Computed values

KSmF4 [#62]
functional: r2SCAN
rms displacement at 298 K (K, a): 0.100 Å
rms displacement at 298 K (K, b): 0.129 Å
rms displacement at 298 K (K, c): 0.106 Å
rms displacement at 298 K (Sm, a): 0.073 Å
rms displacement at 298 K (Sm, b): 0.066 Å
rms displacement at 298 K (Sm, c): 0.080 Å

Ba2Ni3F10 [#12]
functional: r2SCAN+U
rms displacement at 298 K (Ba, a): 0.091 Å
rms displacement at 298 K (Ba, b): 0.096 Å
rms displacement at 298 K (Ba, c): 0.092 Å
rms displacement at 298 K (Ni, a): 0.077 Å
rms displacement at 298 K (Ni, b): 0.076 Å
rms displacement at 298 K (Ni, c): 0.083 Å

Nd2AlO3N [#107]
functional: r2SCAN
rms displacement at 298 K (N, c): 0.060 Å
rms displacement at 298 K (N, perpendicular to c): 0.079 Å

layered antiperovskite Na4OI2
functional: r2SCAN
rms displacement at 298 K (Na, c): 0.149 Å
rms displacement at 298 K (Na, perpendicular to c): 0.148 Å
rms displacement at 298 K (O, c): 0.122 Å
rms displacement at 298 K (O, perpendicular to c): 0.109 Å
rms displacement at 298 K (I, c): 0.139 Å
rms displacement at 298 K (I, perpendicular to c): 0.137 Å